| crystal | case | theory | remark | ²⁹Si isotropic hyperfine coupling constant [MHz] | anisotropic HF interaction constant b for ²⁹Si (defined by A∥ = a + 2b) [MHz] |
|---|---|---|---|---|---|
| silicon (Si) | substitutional manganese impurity (Mn_Si), charge -1, spin 2, about Cs symmetry, nucleus: Si with 4 Si at 2.33 to 2.36 Å, 3.94 Å from the atom with the most spin | HSE06 | may be spin-contaminated; the isotropic part lacks core polarization | -5.88 | -0.59 |